formula & symmetry & system & functional & remark & result \\
\hline
4H-silicon carbide & - & C vacancy adjacent to As at the Si position (V$_{C}$–As$_{Si}$), on a hexagonal Si lattice site and a quasi-cubic C lattice site, total spin moment 1 μB in the 0 charge state and 0 μB in the -1 charge state & DD-r²SCAN & such barriers missed their lab check, and real ones can be far lower & classical electron capture barrier at charge 0 from the configuration coordinate diagram 0.18 eV; Marcus-theory energy barrier to electron capture, initial charge 0 0.05 eV; Marcus barrier for valence-band hole capture by the -1 charge state 1.81 eV \\
baddeleyite-type hafnium oxide & - & N interstitial adjacent to a H interstitial (N$_{i}$–H$_{i}$), total spin moment of 0 μB in the +2 charge state and 1 μB in the +1 charge state, with a metastable structure in the +2 charge state & HISS & one charge is never the lowest (negative U); one vibration describes it poorly; from an extrapolated curve; such barriers missed their lab check, and real ones can be far lower & classical electron capture barrier at charge +2 from the configuration coordinate diagram 0.31 eV; Marcus-theory energy barrier to electron capture, initial charge +2 0.01 eV \\
diamond cubic silicon & Fd$\bar{3}$m & Os interstitial (Os$_{i}$), total magnetic moment 1 μB for q = +1 and 2 μB for q = 0 & HISS & from an extrapolated curve; such barriers missed their lab check, and real ones can be far lower & classical barrier to hole trapping by the defect in charge state 0, from configuration-coordinate curves 2.13 eV \\
InGaZnO4 & P2/m & S on O's site, with its cations ordered, on the O site with 2 Ga + 2 Zn neighbours at a mean 2.03 Å, net spin 0 μB at charge +2 and 1 μB at charge +1, in a metastable form at charge +2 & DD-r²SCAN & one charge is never the lowest (negative U); a lower electronic state was found; one vibration describes it poorly; from an extrapolated curve; such barriers missed their lab check, and real ones can be far lower & classical electron capture barrier at charge +2 from the configuration coordinate diagram 0.08 eV; Marcus-theory energy barrier to electron capture, initial charge +2 0.00 eV; Marcus barrier for valence-band hole capture by the +1 charge state 0.15 eV \\
alpha-Al2O3 & R-3c & Os on Al's site, net spin 2 μB at charge +3 and 3 μB at charge +2 & HISS & such barriers missed their lab check, and real ones can be far lower & classical barrier to hole trapping by the defect in charge state +2, from configuration-coordinate curves 0.14 eV; Marcus barrier for valence-band hole capture by the +2 charge state 0.14 eV \\
beta-silicon nitride & - & Zr at the Si position (Zr$_{Si}$), total magnetic moment 1 μB for q = -1 and 0 μB for q = -2 & r²SCAN & such barriers missed their lab check, and real ones can be far lower & classical electron capture barrier at charge -1 from the configuration coordinate diagram 0.10 eV; Marcus-theory energy barrier to electron capture, initial charge -1 0.12 eV; Marcus barrier for valence-band hole capture by the -2 charge state 2.12 eV \\
bixbyite indium oxide & - & Sc at the In position (Sc$_{In}$), In site with 6 O ligands, mean bond length 2.19 Å, net spin moment 1 μB when the charge is +1 and 0 μB when it is 0 & HISS & such barriers missed their lab check, and real ones can be far lower & classical electron capture barrier at charge +1 from the configuration coordinate diagram 0.38 eV \\
alpha-gallium nitride & - & N vacancy adjacent to Cd at the Ga position (V$_{N}$–Cd$_{Ga}$), total magnetic moment 1 μB for q = +1 and 0 μB for q = 0 & DD-r²SCAN & one charge is never the lowest (negative U); from an extrapolated curve; such barriers missed their lab check, and real ones can be far lower & classical barrier to hole trapping by the defect in charge state 0, from configuration-coordinate curves 0.01 eV \\
α-germanium & - & Zn interstitial (Zn$_{i}$), total magnetic moment 0 μB for q = +2 and 1 μB for q = +1 & HISS & such barriers missed their lab check, and real ones can be far lower & classical barrier to hole trapping by the defect in charge state +1, from configuration-coordinate curves 0.81 eV; Marcus barrier for valence-band hole capture by the +1 charge state 0.99 eV \\
quartz (silica) & P3$_{2}$21 & As at the O position (As$_{O}$), total spin moment of 1 μB in the +2 charge state and 0 μB in the +1 charge state, with a metastable structure in the +2 charge state & HSE & the spin is unsure; a lower state was found; such barriers missed their lab check, and real ones can be far lower & classical barrier to hole trapping by the defect in charge state +1, from configuration-coordinate curves 0.04 eV; Marcus barrier for valence-band hole capture by the +1 charge state 0.04 eV \\
beta-gallium sesquioxide & - & Tc-for-Ga substitution, gallium site having 4 oxygen neighbours, mean distance 1.84 Å, excess of spin-up over spin-down worth 1 μB at charge +3 and 2 μB at charge +2, charge +2 relaxed to a metastable form & r²SCAN & the host also self-traps holes; such barriers missed their lab check, and real ones can be far lower & classical barrier to hole trapping by the defect in charge state +2, from configuration-coordinate curves 0.08 eV; Marcus barrier for valence-band hole capture by the +2 charge state 0.08 eV \\